Computed values

| Compound | Symmetry | Case | Theory | Remark | Result |
|---|---|---|---|---|---|
| Si–Si bond-breaking reaction between HF and the silicon model molecule SiH3-SiH3 in H2O solution | - | 6 further explicit waters, etchant at 1 mol/L, an alternative to the lowest path found, associative path | r2SCAN-D4/SMD//B3LYP-D4 | this method missed its lab check; rough, as a constrained structure stands in for a saddle | maximum Gibbs energy rise from the reactants or any minimum to a later transition state at 25 °C 113.2 kJ mol⁻¹ |
| reaction Rh(cod)(Cp)* → Rh(Cp)* + cod* on Rh(211) precovered with 1.1 (Cp) per nm² | - | 1.78 nm² cell, cod: 1,5-cyclooctadiene | optB88-vdW//rev-vdW-DF2 | the same calculation in rev-vdW-DF2 missed its lab check on clean surfaces' barriers; DFT didn't follow the whole path | energy of the activated complex relative to the reactant in the gas phase -2.09 eV |
| clean (111) surface of Pt | - | reaction InMe3 → InMe2* + Me* (dissociative adsorption), 1.07 nm² cell | r2SCAN+rVV10 | not checked against measurements; its electronic state is in doubt | reaction energy ΔE, separated reactants → product -3.17 eV |
| amorphous In-Ga oxide (In:Ga = 1:2) | - | O atom (bonded to 2 In and 2 Ga at 2.00 to 2.39 Å), defect-free, quenched sample 4 | HSE06 on r2SCAN geometries | such values missed their lab check; a learned potential made the glass | electric quadrupole coupling constant C_Q of the O-17 nucleus -2.23 MHz |
| hydroxylated α-cristobalite SiO2(101) (single silanols, 4.9 OH/nm²) | - | band of the bend of OH bonded to Zr (2 modes per cell) at the reacting site before the step Zr-O-H* + Hf(NMe2)4 → Zr-O-Hf(NMe2)3* + HNMe2 (earlier: ZrCl4 binds at O-H and loses Cl as HCl, then H2O replaces the grafted group's Cl with OH, releasing HCl (three times)), 1.6 nm² cell | r2SCAN+rVV10 | less sure, as it couples to atoms that were held | relative contribution of the named vibration to the band 54 % |
| wurtzite ZnO | P63mc | Mo on Zn's site, net spin 1 μB at charge +3 and 2 μB at charge +2 | HISS + one-dimensional multiphonon theory with HSE06 coupling | other routes probably dominate; the repulsion is overstated; such values missed their lab check badly, and real capture can be far faster | direct multiphonon-emission cross section for valence-band hole capture at 300 K, q = +2 3.9e-23 cm² |
| c-CH2CH2CH2CH2CH2/Ir(100) | - | - | rev-vdW-DF2 | - | change in zero-point energy upon adsorption -0.1 eV; q_ads (Bader) 0.09 e; ΔΦ_ads at an area of 1.19 nm² per adsorbate -0.74 eV; harmonic ν_max of the adsorbate 3003 1/cm |
| 4H-SiC | - | Si(C)–F(C), 4H polytype, charge +3, on the C site with 4 Si at 1.89 Å, atom: C with 4 Si at 1.81 to 1.92 Å, 3.1 Å from the defect | PBEsol ΔSCF on r2SCAN geometries | such values missed their lab check | C 1s XPS chemical shift vs. the equivalent site in the defect-free crystal 1.42 eV; C 1s BE shift referenced to the mean over C sites in the pristine host 1.40 eV |
| (110) face of In0.5Ga0.5As with no adsorbed species | - | recoil ejection of As from the surface, kick along the outward normal to the As atom, which has 2 As-Ga and 1 As-In bonds to the surface and lies 0.18 Å below the highest atom, 1.46 nm² cell at 0 K | r2SCAN molecular dynamics | not checked against measurements; a weaker kick sends it skimming sideways, and might free it in the end; from the kinematics of one elastic head-on hit from behind, so not a sputtering threshold | He ion energy required to give the threshold recoil in a head-on elastic collision 38.4 eV; Ne ion energy required to give the threshold recoil in a head-on elastic collision 11.1 eV; Ar ion energy required to give the threshold recoil in a head-on elastic collision 8.15 eV; Kr ion energy required to give the threshold recoil in a head-on elastic collision 7.42 eV; Xe ion energy required to give the threshold recoil in a head-on elastic collision 7.99 eV; threshold electron energy for knock-on ejection 210 keV |
| solid Os(cod)(C7H7F) (C7H7F has SMILES Cc1ccc(F)cc1) | - | molecular crystal, space group P21/c, 4 formula units per primitive cell, hypothetical packing copied from the Ru analogue, an ordered model of a disordered crystal | PBE0-D4//rev-vdW-DF2 | the same calculation in rev-vdW-DF2 missed its lab check on differences between like compounds; melting and decomposition are ignored; this method overstates metal-organics' vapor pressures, on average over tenfold | log10 of the 25 °C saturation vapor pressure in Pa -0.2; log10 of the 75 °C saturation vapor pressure in Pa 2.2; log10 of the 125 °C saturation vapor pressure in Pa 3.9; log10 of the 175 °C saturation vapor pressure in Pa 5.3; T_subl at p_sat = 1 Torr 346 K |
| protolytic elimination of HF from IrHF5 + H2 to form IrH2F4 in the gas phase | - | - | ωB97X-D3(BJ) | - | transition-state entropy at 298 K and 1 bar (relative to the separated reactants, doublet path, step 1 of 2) -102.0 J/(mol K); zero-point contribution to the transition-state enthalpy (relative to the separated reactants, doublet path, step 1 of 2) -0.9 kJ/mol |
| near-interface carbon interstitial in SiO2/Si(001) model 2 | - | 1.3 Å into the Si from interface 1, bonded to 3 Si at charge +1, bonded to 3 Si at charge -2 | HISS | one site in one model; one charge is only metastable; the same calculation in HSE06 missed its lab check | E_t − E_v (0/-1), Si 1.78 eV |
| aqueous-phase deprotonation [Co(C3H4N2)2(H2O)4]²⁺ → [Co(C3H4N2)2(OH)(H2O)2]⁺ + H⁺ + H2O | - | ligand, in any protonation state: imidazole | ωB97M-V/SMD//B3LYP-D4 with 12 explicit outer waters | this method missed its lab check; the method's mean absolute error on like measurements is 1.6 log units | acidity constant pK_a at 25 °C 10.7; standard free energy of reaction (ΔG°_r, 25 °C) 60.9 kJ mol⁻¹ |
| β-Si3N4 | P6_3/m | Ti(Si)–C(Si), net spin 1 μB at charge +1 and 0 μB at charge 0, in a metastable form at charge +1 | HISS + one-dimensional multiphonon theory with HSE06 coupling | such values missed their lab check badly, and real capture can be far faster | direct multiphonon-emission cross section for valence-band hole capture at 300 K, q = 0 9.2e-15 cm² |
| amorphous In-Zn mixed oxide with a molar In-to-Zn ratio of 1:2 | - | O atom (neighbours In at 2.04 Å (which has 5 O), Zn at 2.07 Å (5 O), In at 2.09 Å (6 O)), defect-free, quenched sample 1, 1 eV broadening, energy scale calibrated to ZnO's measured peak | LAK with a full core hole on r2SCAN geometries | such values missed their lab check; a learned potential made the glass | O K-edge absorption onset at a cross section of 0.25 Mb 530.95 eV; center of gravity of the O K-edge absorption from 528 to 548 eV 538.24 eV; oxygen K-edge absorption peak energy (1st of 3 peaks) 533.0 eV; O K-edge photoabsorption peak location (no. 2 of 3) 534.9 eV; O K-edge XAS peak energy E_peak (3rd of 3) 540.5 eV |
| attack of aqueous HBr that severs the Zn–O bond of Zn(OH)(H2O)2–OZn(OH)(H2O)2 (a molecular model of indium, gallium, zinc or tin oxides such as IGZO or ITO) | - | 3 further explicit waters, etchant at 1 mol/L, its parts already together, a path on which the metal first binds the new group | PBE0-D3(BJ)/SMD//B3LYP-D4 | this method missed its lab check; includes the metal's uptake of water; the metal may hold too few waters; forms with a further bridge, which can be much lower, were left out | Gibbs free energy of association of the separated reactants into the reactant complex at 25 °C -54.1 kJ mol⁻¹; G(TS1) − G(separated reactants) for Zn–Br formation at 25 °C -46.5 kJ mol⁻¹ |
| amorphous oxide with a metal composition of In:Ga:Zn = 2:1:1 | - | O atom (of those within 4 Å) whose 1s level changes most at an O vacancy holding one H (charge -1; with two electrons trapped on metals) | HSE06 ΔSCF on r2SCAN geometries | not checked against measurements; a learned potential made the glass; without the cell's charged background, about 0.2 eV higher per unit of positive charge; most sites may ionize in a larger cell; some sites aren't minima in HSE06; some sites include a lasting rearrangement of the glass; most sites are probably less stable than at charge +1 | site-averaged O 1s CLS (34 sites, site BE minus mean O BE in the defect-free film) -0.27 eV; E_b(O 1s, lowest of 34 sites) − E_b(O 1s, defect-free film mean) -1.02 eV; highest O 1s core-level shift among 34 sites, relative to the mean O 1s binding energy of the defect-free film 0.64 eV; relative O 1s binding energy (O mean in the defect-free film set to zero), mean across the 6 sites with 2 In + 1 Ga coordination -0.04 eV; relative O 1s binding energy (O mean in the defect-free film set to zero), mean across the 3 sites with 2 In + 1 Zn coordination -0.86 eV; O 1s core-level shift (CLS) averaged over the 5 sites with 3 In as bonded neighbours and referenced to the mean O binding energy in the defect-free film -0.76 eV |
| cleavage of the Si–O bond by aqueous H2F3⁻ in the SiF3-OSiH3 cluster model of SiO2 | - | 3 further explicit waters, etchant at 1 mol/L, associative path | PBE0-D3(BJ)/SMD//B3LYP-D4 | this method missed its lab check | relative Gibbs energy of TS2 at 25 °C (forming Si–F bond, 4 H transfers, separated reactants = 0) 16.9 kJ mol⁻¹; Gibbs free energy of the second intermediate (adduct) relative to the separated reactants at 25 °C -26.1 kJ mol⁻¹; Gibbs free energy of TS3 (Si-O bond cleavage) relative to the separated reactants at 25 °C -6.4 kJ mol⁻¹ |
| amorphous In-Ga-Zn oxide (In:Ga:Zn = 2:3:1) | - | Ga atom (bonded to 5 O at 1.89 to 2.02 Å), defect-free, quenched sample 3 | DFT-r2SCAN | such values missed their lab check; a learned potential made the glass | gallium-71 quadrupolar coupling C_Q 15.0 MHz; quadrupolar asymmetry 0.52 |
| amorphous Ga-Zn mixed oxide with a molar Ga-to-Zn ratio of 5:1 | - | Zn atom (with a share of the trapped electrons; neighbours O at 1.94, 2.05 and 2.31 Å; nearest metal Ga at 2.49 Å; 3.03 Å from the defect) at interstitial H (charge -1; as a hydroxyl; nearest metals Ga at 2.4 Å, Ga at 2.5 Å, Ga at 2.5 Å, Ga at 2.6 Å and Zn at 2.6 Å) | DFT-r2SCAN | a learned potential made the glass; metals trap two of the electrons; includes a lasting rearrangement of the glass | n_s(defect) − n_s(no defect) within the same atom's sphere 0.09 |
| amorphous Ga-Zn mixed oxide with a molar Ga-to-Zn ratio of 2:1 | - | Zn atom (neighbours O at 1.94, 1.95 and 1.98 Å; nearest metal Ga at 3.01 Å; 1.77 Å from the defect) at an O vacancy (charge +1; the missing O was bonded to 2 Ga and 1 Zn; nearest metals Ga at 1.6 Å, Zn at 1.8 Å, Ga at 3.1 Å, Zn at 3.3 Å and Ga at 3.5 Å) | DFT-r2SCAN | a learned potential made the glass; this form is never the stable one in HSE06 | integrated s spin density within the atom's PAW sphere 0.041 electrons; atomic p spin population (PAW sphere) 0.035 electrons; net spin of d character in the atom's projector augmented-wave sphere 0.003 electrons |
| clean (110) surface of molybdenum | - | C atom (bonded to 3 H, and to 3 Mo of the surface) of intact adsorbed CH3, coverage 0.89 per nm² | r2SCAN+rVV10 | - | shortest C–H bond 1.11 Å; C-H bond length (max) 1.12 Å; distance from C to the nearest surface Mo atom 2.28 Å; length of the longest bond from carbon to surface molybdenum 2.43 Å; z coordinate relative to the highest non-hydrogen atom of the slab without adsorbate 1.8 Å |
| SiH3CH3* → CH3* + SiH3* step on Si-terminated tetragonal-phase MoSi2(112) at an Mo pre-coverage of 19.4 nm⁻² | - | 1.24 nm² cell | RPBE//rev-vdW-DF2 | the clean surface was searched harder than the layer; it binds differently on the clean surface | change in apparent activation energy relative to the clean surface, both measured from the gas phase -2.43 eV |
| MgO | - | H(i)–Sc(Mg), charge 0, atom: O with 5 Mg at 2.10 to 2.14 Å and 1 Sc at 2.19 Å, 2.2 Å from the defect | PBEsol ΔSCF on r2SCAN geometries | such values missed their lab check | O 1s XPS chemical shift relative to the defect-free host 0.06 eV |
| monoclinic ZrO2 | - | Ti(Zr)–N(O), charge +2, spin 1/2, on the O site with 3 Zr at a mean 2.09 Å, about C1 symmetry, nucleus: Zr with 7 O at 2.07 to 2.28 Å, 3.12 Å from the atom with the most spin | r2SCAN on HSE06 geometries | - | integrated spin magnetization in the atom's Voronoi volume 0.008 electrons |
| CuCl2(001) | - | reaction Cu* + CNCH3(g) → Cu(CNCH3)* at a top Cu atom (originally bonded to 4 Cl), 1.67 nm² cell | HSE06-D3(BJ)//r2SCAN+rVV10 | not checked against measurements; a lower magnetic state may exist; a structure isn't fully relaxed; another spin state is close in energy; includes a change of distant moments; its electronic state is in doubt | energy change on ligand uptake 0.17 eV |
| IrO2/o-HfO2/IrO2 stack in short circuit ((001)-oriented Pca2_1 film, O-terminated (100) electrodes) | - | 8 cation planes thick, rutile IrO2 strained to fit the film, abrupt single-domain model, polarization counted from cubic fluorite, polarized from bottom to top, with one O moved from the film's outermost layer into the electrode at the bottom interface, one per 79 Å², neutral cell | RPBE on r2SCAN+rVV10 geometries | the same calculation in r2SCAN+rVV10 missed its lab check; the electrode is strained by up to 5.1%; includes a slide or shear of the stack; the film became distorted at an interface | energy change on moving that oxygen atom into the electrode 4.20 eV |
| CH3CH2OH* → CH2CH2OH* + H* on Ru(0001) already carrying 5.9 × 10¹⁴ Cl adatoms/cm² | - | 1.02 nm² cell | harmonic transition-state theory on RPBE//rev-vdW-DF2 | the barrier may be too high, as the path starts above the reactants' lowest state | log₁₀ of the forward rate constant k_f (s⁻¹) at 200 °C -0.7; log₁₀ of the forward rate constant k_f (s⁻¹) at 300 °C 1.4; log₁₀ of the forward rate constant k_f (s⁻¹) at 400 °C 2.9; log10(k_rev/s⁻¹) at 300 °C, per site at unit coverages 8.7 |
| amorphous In-Zn mixed oxide with a molar In-to-Zn ratio of 1:3 | - | 15 O atoms (those within 4 Å of the defect) at an O vacancy holding one H (charge +1; as H on metal; the missing O was bonded to 3 In and 1 Zn; nearest metals In at 2.0 Å, In at 2.3 Å, Zn at 2.6 Å, In at 2.7 Å and In at 3.6 Å) | DFT-r2SCAN | not checked against measurements; a learned potential made the glass; without the cell's charged background, about 0.2 eV higher per unit of positive charge | average initial-state O 1s core-level binding energy shift relative to the same atoms in the defect-free structure 0.11 eV |
| NbC | Fm-3m | in shear on (110) along [1-10], other stresses relaxed | DFT-r2SCAN | past the first instability in r2SCAN | relative volume change at 10.5% shear strain 1.7 %; relative volume change at 14% shear strain 2.9 %; relative volume change at 17.5% shear strain 4.5 %; relative volume change at 21% shear strain 6.2 %; relative volume change at 24.5% shear strain 8.0 %; relative volume change at 28% shear strain 9.8 % |
| a free-standing (01-12) film of 8 cation layers cut from α (corundum, R-3c) Al2O3 | - | indexed on a 4.8 × 4.8 × 13.0 Å cell, 2×2 cell, bare, doped with 2 Mg for Al and 1 O vacancy per 97 Å² cell, dopants in the outermost cation layer | LDA on r2SCAN+rVV10 geometries | the same calculation in r2SCAN+rVV10 missed its lab check | Mg dopant segregation energy from the center of the film (negative favors segregation) -1.240 eV per Mg |
| clean (111) surface of aluminum | - | band of the umbrella of CH3 bonded to Al (one mode per cell) at the reacting site after the step SiMe3* → SiMe2* + Me* (earlier: SiMe3(NMe2) dissociates at its bond to NMe2), 1.1 nm² cell | r2SCAN+rVV10 | not checked against measurements; the product may have lower forms | infrared intensity per cell for polarization perpendicular to the surface 3.7 km/mol |